atomic Br adsorbed on bare TiN(100), coverage 0.86 per nm² by r2SCAN+rVV10 => adsorbate net charge from Bader analysis -0.70 e, ΔΦ_ads 1.05 eV, magnitude of the net Hirshfeld spin moment on the adsorbate 0.00 μB
SiO2 in non-crystalline form, reaction Si-O + HF → Si-F + H-O of one molecule with one Si-O bond, one site chosen for a low-lying TS, d(Si–O) = 1.63 Å, ∠Si–O–Si = 125°, 4 O on the attacked Si, 2 Si on the leaving O by rev-vdW-DF2 on r2SCAN+rVV10 geometries (remark: not checked against measurements; a learned potential made the glass) => initial-state energy (molecule next to the bond) referenced to the free gas and the bare glass -0.35 eV
beta-Si3N4 [P63/m], Se on N's site, on the N site with 3 Si neighbours at a mean 1.74 Å, net spin 0 μB at charge -1 and 1 μB at charge -2, in a metastable form at charge -1 by HSE06 (remark: it has rearranged away from the named sites; one charge is never the lowest (negative U); such values missed their lab check) => PL band width W(0 K) for hole capture by the -2 state 0.47 eV
HfO2(-111) (monoclinic, clean surface), surface Hf atom (bonded to 6 O, and to O of the adsorbate; 1.4 Å below the adsorbate-free surface's top heavy atom) beside intact adsorbed MoO2Cl2, coverage 0.76 × 10¹⁴ cm⁻² by r2SCAN+rVV10 => minimum bond distance r_min(Hf–O) 2.11 Å, maximum bond distance r_max(Hf–O) 2.19 Å, hafnium–oxygen bond distance to the adsorbate 2.13 Å
4H-SiC [P63mc], O on C's site next to interstitial O, 4H polytype, charge 0, C1 but nearly Cs symmetry, local vibrational mode: the highest of 3, an asymmetric Si-O-Si stretch by HSE06 at r2SCAN's lattice => wave number within the harmonic approximation 1127 cm^-1
aqueous cleavage of the Sn-O bond of Sn(OH)3-OSi(OH)3 (a cluster model of a silicate of Sn) by water, hydrolysis in pure water, 3 additional explicit water molecules by r2SCAN-D4/SMD//B3LYP-D4 (remark: this method missed its lab check; the change with temperature is unreliable; rough, as its top isn't a saddle; the metal has fewer neighbors than in many solids, so may react far more easily than its film; the metal may hold too few waters; ωB97M-V's barriers on metals are below measured ones; forms with a further bridge, which can be much lower, were left out) => decadic logarithm of the Eyring–Polanyi rate per bond in s⁻¹ at 80 °C in neat water 6.3, decadic logarithm of the Eyring–Polanyi rate per bond in s⁻¹ at 160 °C in neat water 7.3
pentatitanium trisilicide [P63/mcm, no. 193], vacancy-assisted tin migration, on the Ti sublattice, in a pair with one Ti vacancy by r2SCAN => local magnetic moment on Sn in the transition state 0.0 μB, transition-state relaxation volume 7.6 Å^3, minimum Sn-Si distance at the transition state 2.62 Å, minimum Sn-Ti distance at the transition state 2.76 Å
the gas-phase dissociative ionization e⁻ + InMe2(nBu) → InMe(nBu)⁺ + CH3 + 2 e⁻ by PBE0-D3(BJ)//ωB97X-D3(BJ) (remark: not checked against measurements) => 0 K thermochemical threshold energy 8.12 eV
am-Ga2O3, O atom (bonded to 3 Ga at 1.85 to 1.94 Å), non-defective cell, melt-quench realization 3 by r2SCAN (remark: such values missed their lab check; a learned potential made the glass) => nuclear quadrupole coupling constant C_Q of ¹⁷O 4.80 MHz, EFG tensor asymmetry 0.39
Si-O bond breaking by H3PO4(aq) in SiO2 modeled as a Si(OH)2F-OSiH3 cluster, microsolvated by 3 extra waters, 1 mol/L etchant, associative route by LC-ωPBE-D3(BJ)/SMD//B3LYP-D4 (remark: this method missed its lab check) => free energy of activation ΔG_act (25 °C, max. rise from reactants or any prior minimum) 69.2 kJ/mol, log10 k (Eyring, per bond, k in s⁻¹, 25 °C, 1 M etchant) 0.7
free-standing rock-salt (Fm-3m) MgO(110) slab with 10 cation layers, 2×2 surface unit cell, area 50 Å², H2O adsorbed on both sides, 5 on each by PBEsol on r2SCAN+rVV10 geometries (remark: the same calculation in r2SCAN+rVV10 missed its lab check) => surface formation energy (mean of both faces, relative to the crystal and free H2O at 0 K) -0.61 J m-2, ΔE per adsorbed H2O with respect to the clean film (negative when adsorption is favored) -1.839 eV
amorphous HfO2 between TiN(001) electrodes with 5.2 more O per nm², interstitial O (1.5 Å into the amorphous HfO2 from the electrode's outer plane; nearest its centre are O at 0.0 Å, Ti at 1.9 Å and Ti at 1.9 Å) in a stack by PBEsol on r2SCAN geometries (remark: atoms' shifts narrowly missed their lab check; one small model of the interface; the stack has a lower, rebuilt form; includes a wider rearrangement of the stack; atoms move off their sites) => initial-state N 1s XPS shift produced by the defect at a single atomic site 3.3 Å from its center -0.05 eV, initial-state Ti 2p XPS shift produced by the defect at a single atomic site 3.5 Å from its center 0.08 eV, initial-state O 1s XPS shift produced by the defect at a single atomic site 3.7 Å from its center 0.28 eV, initial-state N 1s XPS shift produced by the defect at a single atomic site 3.7 Å from its center -0.09 eV